Task: estimate the DFT (r2SCAN) result for recoil-free γ-ray resonance absorption by ruthenium-99 in NbRuTa4 (No. 65).
Answer: isomer shift against Ru metal (Ru) 0.04 mm/s, quadrupole coupling (Ru) 0.37 mm/s, field gradient Vzz (Ru) 4.79 ×10²¹ V/m² and field gradient's asymmetry (Ru) 0.43

Task: estimate the DFT (r2SCAN) result for recoil-free γ-ray resonance absorption by ruthenium-99 in LaRuTa (No. 129).
Answer: isomer shift against Ru metal (Ru) 0.32 mm/s, quadrupole coupling (Ru) 0.18 mm/s, field gradient Vzz (Ru) 2.35 ×10²¹ V/m² and field gradient's asymmetry (Ru) 0.00